With GGA-PBE, we obtain for In_Al (12-fold site) in yttrium titanium aluminum carbide (Y3Ti3Al2C2) in Cmm2, orthorhombic (substituted fraction x = 1/6) a cell length a of 6.426 Å, a unit-cell edge length b of 6.427 Å, a c-axis lattice parameter of 9.141 Å, a mean dopant-site bond length (CN = 12) of 3.195 Å and a relative change in volume per atom of 0.544 %.
With GGA-PBEsol, we obtain for Mo substituting for Ta in TaVC2 in R-3m (1 in 7) a cell length a of 3.044 Å, a c-axis lattice parameter of 14.73 Å, a mean dopant-site bond length (CN = 6) of 2.192 Å and a relative change in volume per atom of -0.466 %.